Computed values

Ta4MnCo (I422); r²SCAN; mean Ta Bader volume: 16.4 Å^3; mean Mn Bader volume: 14.1 Å^3; mean Co Bader volume: 15.0 Å^3
Na$_3$Li$_3$MnBr$_8$ (R$\bar{3}$m, #166); r²SCAN+U+rVV10; mean Na Bader volume: 9.2 Å^3; mean Li Bader volume: 3.9 Å^3; mean Mn Bader volume: 12.3 Å^3; mean Br Bader volume: 38.4 Å^3
Ba$_3$CrZr$_2$O$_9$ (C2/m, #12); r²SCAN+U; mean Ba Bader volume: 21.4 Å^3; mean Cr Bader volume: 7.0 Å^3; mean Zr Bader volume: 9.9 Å^3; mean O Bader volume: 12.9 Å^3
TaNb$_5$Ru$_6$ (Immm, #71); r²SCAN; mean Ta Bader volume: 12.6 Å^3; mean Nb Bader volume: 13.5 Å^3; mean Ru Bader volume: 18.2 Å^3
FeTiAsO$_6$ (P$\bar{3}$1c, #163); r²SCAN+U; mean Fe Bader volume: 8.0 Å^3; mean Ti Bader volume: 6.7 Å^3; mean As Bader volume: 5.8 Å^3; mean O Bader volume: 11.7 Å^3
Sr2HfNbO6 (C2/m); r²SCAN; mean Sr Bader volume: 16.4 Å^3; mean Hf Bader volume: 9.9 Å^3; mean Nb Bader volume: 9.7 Å^3; mean O Bader volume: 13.6 Å^3
K3NdSi2O7 (P6_3/mcm); r²SCAN; mean K Bader volume: 20.2 Å^3; mean Nd Bader volume: 16.9 Å^3; mean Si Bader volume: 2.8 Å^3; mean O Bader volume: 17.8 Å^3
lutetium pyrosilicate (P4$_3$2$_1$2, #96); r²SCAN; mean Lu Bader volume: 11.6 Å^3; mean Si Bader volume: 2.8 Å^3; mean O Bader volume: 14.2 Å^3
PdPt$_2$B (Cmcm, #63); r²SCAN; mean Pd Bader volume: 14.8 Å^3; mean Pt Bader volume: 16.4 Å^3; mean B Bader volume: 5.9 Å^3
PdAu$_2$ (C2/m, #12); r²SCAN; mean Pd Bader volume: 15.2 Å^3; mean Au Bader volume: 17.3 Å^3
Sc$_2$ZnIn$_2$ (Amm2, #38); r²SCAN; mean Sc Bader volume: 13.4 Å^3; mean Zn Bader volume: 20.6 Å^3; mean In Bader volume: 28.4 Å^3
C$_6$H$_4$N$_2$O$_2$S (P2$_1$/c, #14); r²SCAN+rVV10; mean C Bader volume: 9.4 Å^3; mean H Bader volume: 5.5 Å^3; mean O Bader volume: 14.6 Å^3; mean N Bader volume: 13.9 Å^3; mean S Bader volume: 32.3 Å^3
silver titanium phosphate (R$\bar{3}$c, #167); r²SCAN; mean Ag Bader volume: 21.4 Å^3; mean Ti Bader volume: 6.7 Å^3; mean P Bader volume: 2.8 Å^3; mean O Bader volume: 15.4 Å^3
copper ditelluride (P$\bar{3}$m1, #164); r²SCAN+rVV10; mean Cu Bader volume: 13.5 Å^3; mean Te Bader volume: 28.1 Å^3
NbNi6Al (P4/mmm); r²SCAN; mean Nb Bader volume: 11.9 Å^3; mean Ni Bader volume: 12.4 Å^3; mean Al Bader volume: 5.4 Å^3
ordered Pd$_3$In$_{0.75}$Al$_{0.25}$ (P4/mmm, #123); r²SCAN; mean Pd Bader volume: 16.6 Å^3; mean In Bader volume: 14.6 Å^3; mean Al Bader volume: 7.2 Å^3
K3TlPo2 (Ibam); r²SCAN+rVV10; mean K Bader volume: 25.3 Å^3; mean Tl Bader volume: 37.3 Å^3; mean Po Bader volume: 67.4 Å^3
PrRhIn$_5$ (P4/mmm, #123); r²SCAN; mean Pr Bader volume: 21.8 Å^3; mean Rh Bader volume: 21.7 Å^3; mean In Bader volume: 24.5 Å^3
Ba6Au2S (Pnnm); r²SCAN; mean Ba Bader volume: 46.5 Å^3; mean Au Bader volume: 57.2 Å^3; mean S Bader volume: 38.3 Å^3
ZrPd9Al2 (P4/mmm); r²SCAN; mean Zr Bader volume: 12.2 Å^3; mean Pd Bader volume: 17.0 Å^3; mean Al Bader volume: 7.7 Å^3
ScHfFe$_4$ (F$\bar{4}$3m, #216); r²SCAN; mean Sc Bader volume: 10.6 Å^3; mean Hf Bader volume: 15.3 Å^3; mean Fe Bader volume: 15.2 Å^3
PtAg2Zn5 (I4/mmm); r²SCAN; mean Pt Bader volume: 20.6 Å^3; mean Ag Bader volume: 17.3 Å^3; mean Zn Bader volume: 12.6 Å^3
Zr$_2$Zn$_3$ (P4/mbm, #127); r²SCAN; mean Zr Bader volume: 16.5 Å^3; mean Zn Bader volume: 18.6 Å^3
Mg$_3$Au$_4$Al$_2$ (C2/m, #12); r²SCAN; mean Mg Bader volume: 5.8 Å^3; mean Au Bader volume: 31.4 Å^3; mean Al Bader volume: 9.4 Å^3